Calculations on tetragonal (P42/nmc) Hf0.5Zr0.5O2 (clamped to the polar phase's (101) plane at -3% biaxial strain, in its own lowest orientation, one quasi-random Hf16Zr16O64 cell) with r2SCAN (remark: not checked against measurements; the atoms moved further after the cell was relaxed, which leaves some stress) yield a tr(ε_∞)/3 of 4.85.
With ωB97M-V without VV10//ωB97X-D3(BJ), we obtain for gaseous Sn(OH)4 (name: tetrahydroxotin) a total dipole moment of 0.02 D.
Calculations on Si on Pb's site in tetragonal PbTiO3 [P4mm] with r²SCAN with HSE06 band edges (remark: a lower state may be missing; the host's gap is unsure) yield a transition level ε(2+/+) measured from the VBM of 2.25 eV, a transition level ε(2+/+) measured down from the CBM of 0.81 eV, a transition level ε(+/0) measured from the VBM of 2.74 eV and a transition level ε(+/0) measured down from the CBM of 0.32 eV.
With transition-state theory on optB88-vdW//r²SCAN+rVV10, we obtain for the reaction [C11H19O2]* + Mo(CO)6 → [C11H19O2]Mo(CO)5* + CO at a full inhibitor layer of 2,2,6,6-tetramethyl-3,5-heptanedione (enol) (bound by Hthd + OH* → C11H19O2* + H2O; 1.8 per nm²) on amorphous Al2O3 with 7.2 OH per nm² (1.11 nm² cell, gas at 10 Pa) (remark: not checked against measurements; one patch of a glass that a learned potential made; the slab has a lower form; with estimated vibrations) a log10(r_net / s⁻¹) per site at 150 °C, competing reactions neglected of -17.7, a log10(r_net / s⁻¹) per site at 250 °C, competing reactions neglected of -14.4 and a log10(r_net / s⁻¹) per site at 350 °C, competing reactions neglected of -12.1.
Calculations on isopropoxodimethylaluminium adsorbed on a full inhibitor layer of bis(dimethylamino)dimethylsilane (bound by SiMe2(NMe2)2 + H* → SiC4H12N* + C2H7N; 2.1 per nm²) on amorphous SiO₂ surface with an OH density of 4.1 nm⁻² (1.45 nm² supercell) with r²SCAN+rVV10 (remark: not checked against measurements; one patch of a glass that a learned potential made; the slab has a lower form) yield an energy change on adsorption of the intact molecule (negative if bound) of -1.44 eV.
With a collision-limit estimate on r²SCAN-D4//PBE0-D3(BJ), we obtain for the gas-phase reaction [InMe2(NMe2)]2 → 2 InMe2(NMe2) (remark: not checked against measurements) a log₁₀ of the upper-bound high-pressure-limit rate coefficient in s⁻¹ at 200 °C of -1.4, a log₁₀ of the upper-bound high-pressure-limit rate coefficient in s⁻¹ at 300 °C of 2.3 and a log₁₀ of the upper-bound high-pressure-limit rate coefficient in s⁻¹ at 400 °C of 4.8.
Calculations on an O atom (bonded to 1 In, 1 Ga and 1 Zn; 3.75 Å from the defect) at an O vacancy holding one H (charge +1; as H on metal; the missing O was bonded to 1 In and 3 Zn; nearest metals Zn at 1.9 Å, In at 1.9 Å, Zn at 2.0 Å, Zn at 3.1 Å and Zn at 3.2 Å) in InGaZnO₄ (amorphous, low density, 4.75 g/cm³) with r2SCAN (remark: not checked against measurements; a learned potential made the glass; without the cell's charged background, about 0.2 eV higher per unit of positive charge; with the core hole its sign may differ) yield a ΔE_B(O 1s, initial state) with respect to the pristine-film O average of 0.27 eV and an initial-state chemical shift of the O 1s XPS binding energy from the same atom's defect-free value of -0.20 eV.
With HISS, we obtain for Ru at an interstitial site in monoclinic HfO₂ (total spin moment of 1 μB in the +1 charge state and 0 μB in the 0 charge state) (remark: such values missed their lab check) an energy released on relaxing charge state +1 from the equilibrium geometry of charge state 0 to its own of 0.95 eV, a Huang–Rhys factor for lattice relaxation after the charge-state change 0 → +1, evaluated in charge state +1 of 25, a 1D effective phonon energy ħΩ, charge +1, +1/0 CCD of 30 meV, an energy released on relaxing charge state 0 from the equilibrium geometry of charge state +1 to its own of 0.97 eV, a Huang–Rhys factor for lattice relaxation after the charge-state change +1 → 0, evaluated in charge state 0 of 26 and a 1D effective phonon energy ħΩ, charge 0, +1/0 CCD of 31 meV.
With ωB97M-V//PBE0-D3(BJ), we obtain for the gas-phase reaction InBr3(OH2) → InBr3 + H2O (remark: this method missed its lab check) an enthalpy of bond dissociation at 298 K of 72.8 kJ/mol, a ΔG_rxn at 298 K and 1 bar of 36 kJ/mol, a ΔG_rxn at 500 K and 1 bar of 11 kJ/mol and a ΔG_rxn at 700 K and 1 bar of -14 kJ/mol.
With rev-vdW-DF2, we obtain for MoO₂I₂ adspecies on the Si termination of Mo₃Si(110) (remark: this method missed its lab check) an energy of adsorption (negative = exothermic) of -3.93 eV and a formation energy w.r.t. Mo(s) + HI(g) + H₂O(g) + H₂(g) of -4.51 eV.
Calculations on the Br⁻ + PH₂⁺ ion-pair channel of gas-phase PH₂Br under electron impact with r²SCAN-D4//ωB97X-D3(BJ) (remark: not checked against measurements) yield a thermochemical threshold at 0 K of 9.53 eV.
With r2SCAN, we obtain for HfSiTe [P4/nmm] (r2SCAN-relaxed structure) (remark: without dispersion, so weakly bound layers or chains may lie too far apart) a ⟨v_F⟩ of 7.87 ×10⁵ m/s.
With r²SCAN with HSE06 band edges + a polaron self-interaction correction, we obtain for substitutional Er on the Mg site in MgO (remark: such peaks were too low in GaN; this method missed its lab check on levels) a peak emission energy E_em for hole capture at charge 0 (if radiative) of 4.98 eV.
With a mean-field microkinetic model on optB88-vdW//rev-vdW-DF2 (worse than guessing on published processes), we obtain for thermal ALD of Rh on Rh(111) from Rh(hfac)(CO)2, then H2O2 (doses: 10 Pa for 2 s then 100 Pa for 10 s, with 5 s purges, hfac: hexafluoroacetylacetonate) (remark: this model missed its lab check; depends on steps whose barriers are unknown; the model has no sink for the precursor's carbon, so any that stays limits growth; self-limited growth) a net per-cycle Rh growth at 300 °C of 2.9 atoms/nm² and a net per-cycle Rh growth at 400 °C of 5.1 atoms/nm².
With PBE0-D3(BJ), we obtain for gaseous [GaMe2I]2 a R(Ga-C), central atom-ligand of 1.947 Å, a R(Ga-I), central atom-ligand of 2.746 Å, a q(Ga) of the central atom, IAO of 0.64 e, a central-atom Ga charge from Bader charge analysis of 1.25 e and a M···M distance (M = central atom) of 3.693 Å.
Calculations on SrTiO₃ (perovskite, 4 f.u. cell, 1 La in place of Sr, 1 Al in place of Ti) (lowest-energy config. found, film: (001), biaxial strain: -3%, SG P2, axes: pseudocubic with a ≤ b, single domain, const. strain, T = 0 K) with r²SCAN+rVV10 with PBEsol's Born charges and ε∞ (remark: this method missed its lab check; for one orientation of the dopants; r2SCAN+rVV10 missed a lab check of how strain shifts anatase's soft mode; omits the quantum motion that keeps real SrTiO3 non-polar) yield a field-induced polarization perpendicular to the film at 1 MV/cm, for the softer field polarity of 9.15 μC/cm2 and an energy-storage density W at 1 MV/cm normal to the film in the softer sense of 4.24 J/cm³.
Calculations on gas-phase GaFBr fragmenting into GaBr and atomic fluorine with B2GP-PLYP-D3(BJ)//ωB97X-D3(BJ) (remark: not checked against measurements) yield a 0 K bond dissociation energy of 3.15 eV.
With r²SCAN + T-matrix and Boltzmann transport, we obtain for substitutional Y on the Zn site in ZnO (charge state +1, free-carrier scattering neglected, defect concentration 1 × 10²⁰ cm⁻³) (remark: this method missed its lab check on dopants that give free carriers; the defect's scattering is probably a little low) a κ_L (⊥ c, 300 K) of 31.1 W m-1 K-1 and a c-axis lattice thermal conductivity κ_L at 300 K of 30.1 W m-1 K-1.
With CCSD(T)//ωB97X-D3(BJ), we obtain for the gas-phase electron-impact dissociative ionization e + CF₃CHF → C₂HF₃⁺ + F + 2e (parent molecule: 1,2,2,2-tetrafluoroethyl radical) (remark: not checked against measurements) a thermochemical threshold at 0 K of 12.93 eV.
With HISS, we obtain for a near-interface Si dangling bond with three C back-bonds at Al₂O₃/4H-SiC(0001) (0.8 Å into the 4H-SiC from interface 1, the Si face, (0001), of 4H-SiC against Al2O3, total charge 0, reaction: Si• + H2O → Si-OH + H) (remark: one path at one site in one model; an end point may not be fully relaxed; the path dips below its end; not checked against measurements) a final-state energy relative to the isolated neutral dangling bond and gas-phase H₂O of -0.47 eV.
With harmonic transition-state theory on optB88-vdW//rev-vdW-DF2, we obtain for adsorbed NH₃ + adsorbed F → adsorbed NH₂ + adsorbed HF on Si-terminated CoSi₂(111) (remark: the same calculation in rev-vdW-DF2 missed its lab check on barriers) a base-10 logarithm of the per-site reverse rate constant in s⁻¹ at 300 °C and unit coverages of 9.5.
With harmonic transition-state theory on optB88-vdW//rev-vdW-DF2, we obtain for iodine transfer from adsorbed SiClI₃ to the Si-terminated (101̄1) surface of hexagonal MoSi₂ to form adsorbed SiClI₂ (remark: the same calculation in rev-vdW-DF2 missed its lab check on barriers; the surface itself rearranges; the saddle has no imaginary mode on a rigid slab) a base-10 logarithm of the per-site reverse rate constant in s⁻¹ at 300 °C and unit coverages of -1.7.
With B2GP-PLYP-D3(BJ)//ωB97X-D3(BJ), we obtain for dissociative electron attachment to gas-phase TaCl(OH) yielding Ta(OH)⁻ + Cl (remark: not checked against measurements; a ground state's spin is unsure) a thermochemical threshold at 0 K of 4.81 eV.
Calculations on a 2-atom Co cluster on the bare, p(2×2)-reconstructed Ge(100) surface with buckled dimers (putative ground state, reactive adsorption included) with r²SCAN+rVV10 (remark: an atom lies within the surface; it reacts with the surface, and a lower structure may well be missing) yield a minimum Co–Co distance within the cluster of 2.68 Å, a nearest-neighbour distance to surface Ge of 2.18 Å, a net Bader charge of the cluster of -0.31 e, a m_s of the cluster (Hirshfeld, net) of 1.0 Bohr magnetons and a metal–support adhesion energy of the whole cluster, with the free cluster held in its adsorbed shape (positive if bound) of 6.41 eV.